DFT results

compound; space group; theory; formation energy per atom [eV per atom]
W5Mo; Cmmm; r²SCAN; 0.0
MnCr2Te6; C2/m; r2SCAN+rVV10; -0.4
ZnMnIn2F6; Fm-3m; r2SCAN+U; -2.4
MnCr2VO8; Cmmm; r2SCAN+U; -2.1